Computed values

Formula & Symmetry & Case & Theory & Workfunction [eV] \\
\hline
Zr2NiAl3 & R-3m & (12-32) surface, no spin & PBEsol & 3.97 \\
Hg$_2$PdEu & No. 63 & (112) face & r2SCAN+rVV10 & 3.58 \\
Ga$_6$NiCe & No. 123 & (001) face & r2SCAN & 3.35 \\
Pb$_3$Zr$_5$ & No. 193 & (11$\bar{2}$0) face & r2SCAN & 4.38 \\
AgRh$_3$Mg$_4$ & No. 166 & (10$\bar{1}$1) face & r2SCAN & 3.81 \\
PaPd2Sn & Fm-3m & (110) surface & r2SCAN & 3.31 \\
Al$_5$Mn & No. 189 & (10$\bar{1}$0) face & r2SCAN & 4.04 \\
PtFe$_4$ & No. 139 & (107) face & r2SCAN & 4.53 \\